DFT results

crystal & symmetry & system & theory & nearest-neighbour distance of B at the lowest-energy site in the fault [angstrom] & distance between B and its closest neighboring atom, far from the fault [angstrom] & defect relaxation volume away from the fault, in the bulk-like region [Å3] \\
\hline
Ti & P63/mmc & interstitial B at the I2 stacking fault on (0001) & DFT-r2SCAN & 2.189 & 2.159 & 9.9 \\